Calculated properties

TiS2 (titanium(IV) sulfide) in R3m / rev-vdW-DF2 / density of states within about 0.2 eV of the Fermi level: 0.667 states/eV per atom / mean Fermi velocity: 1.435 10⁵ m/s
ZrAu2, (110) film, approx. thickness 10 Å, Ag instead of the outermost Au / WC / density of states within about 0.2 eV of the Fermi level: 0.755 states/eV per atom
Ac2Cu2O5 in C2/m, (100) slab, 12.7 Å thick / r²SCAN / density of states within about 0.2 eV of the Fermi level: 0.226 states/eV per atom
Ta2NbRu in Fm-3m, (110) slab, 13.5 Å thick / r2SCAN+SOC / density of states within about 0.2 eV of the Fermi level: 0.730 states/eV per atom